Computed values

ordered Hf₀.₅Ti₀.₅NiSi (Pmn2₁, no. 31), (100) face, t_film = 3.7 Å
functional: r²SCAN
average nearest-neighbor distance: 2.368 Å
geometric slab thickness excluding atomic radii: 2.256 Å
minimum distance between any two atoms: 2.324 Å

V4WIr5 (P4/mmm), (101) surface, 10.8 Å film
functional: r²SCAN
average nearest-neighbor distance: 2.532 Å
geometric slab thickness excluding atomic radii: 9.920 Å
minimum distance between any two atoms: 2.381 Å